With DFT (r2SCAN), we obtain for Hf3Tc2In [P4/mmm] a ρ of 12.49 g cm⁻³, a decomposition energy (negative if stable) of -26 meV atom⁻¹, a cohesive energy of 6.17 eV per atom and a density of states at the Fermi level of 0.45 per eV per atom. With DFT (r2SCAN), we obtain for Sm3InN [Pm-3m] a compression modulus of 86 GPa. With DFT (r2SCAN), we obtain for Zn2TiON2 [P63mc] a compression modulus of 164 GPa. Calculations on nitrogen at an interstitial site in zinc-blende cadmium(II) sulfide with DFT (r2SCAN) yield a single-atom nitrogen binding energy in the host of -3.74 eV, a volume change on inserting one N atom of 13.8 Å³ and a net cell magnetic moment change ΔM for one added N atom of 1 μ_B.